Calculated properties

Compound & Space group & System & Method & Remark & Result \\
\hline
bare Ru(0001) surface & - & reaction RuO4 → RuO3* + O* at a full inhibitor layer of pyridine (bound by pyridine → pyridine*; 2.5 per nm²), cell footprint 1.57 nm² & r²SCAN+rVV10 & an unconfirmed saddle; other bonds change too & Bader charge of the reacting O atom at the transition state -0.92 e \\
Si2ON2 & Cmc21 & P on N's site & HSE06 & - & distance from the P atom to its nearest neighbour, Si (charge +1) 2.13 Å; displacement of the P atom from the lattice site (charge +1) 0.64 Å; distance from the P atom to its nearest neighbour, Si (charge 0) 2.12 Å; displacement of the P atom from the lattice site (charge 0) 0.94 Å; distance from the P atom to its nearest neighbour, Si (charge -2) 2.10 Å; displacement of the P atom from the lattice site (charge -2) 2.28 Å \\
gaseous HNSi & - & name: iminosilylene & CCSD(T)//ωB97X-D3(BJ) & - & vertical ionization energy 10.59 eV; adiabatic ionization energy 10.27 eV \\
monoclinic zirconium oxide & - & hydrogen–silicon defect pair ($\mathrm{H_{i}}$–$\mathrm{Si_{Zr}}$), charge +1, C1 symmetry, local vibrational mode: the 4th highest of 6, mainly a stretch of O-Si & r2SCAN & its lab check passed, but had no case like this & isotope shift of the harmonic wavenumber (³⁰Si in place of ²⁸Si at the defect's Si) -5.6 cm-1; isotope shift of the harmonic wavenumber (¹⁸O in place of ¹⁶O at an O 1.64 Å from the defect's Si) -31.1 cm-1 \\